Calculated properties

a-HfO2/a-In3GaZn2O8 interface with a nearby oxygen vacancy (at a depth of 1.7 Å in amorphous In3GaZn2O8 from interface 1, with 1 Ga, 2 In and 1 Zn nearest neighbors) was studied in HSE06 (remark: one site in one model; the glass itself may hold the carrier; a nearby site is lower; a lower state of another sort isn't counted; a lower structure may be missing; this method missed its lab check), where its transition level above valence band of amorphous In3GaZn2O8 (+2/0) equals 1.84 eV, its transition level below conduction band of amorphous In3GaZn2O8 (+2/0) equals 0.43 eV, its transition level above valence band of amorphous HfO2 (+2/0) equals 2.18 eV and its transition level below conduction band of amorphous HfO2 (+2/0) equals 3.37 eV. interstitial H near the interface of amorphous Al2O3 on amorphous In3GaZn2O8 (0.5 Å into the amorphous In3GaZn2O8 from interface 1, bonded to 1 O at charge +1, bonded to 1 Ga + 1 Zn at charge -1) was studied in HISS (remark: one site in one model; one charge is only metastable; the same calculation in HSE06 missed its lab check), where its transition level above valence band of amorphous In3GaZn2O8 (+1/0) equals 6.28 eV and its transition level above valence band of amorphous In3GaZn2O8 (+1/-1) equals 4.42 eV.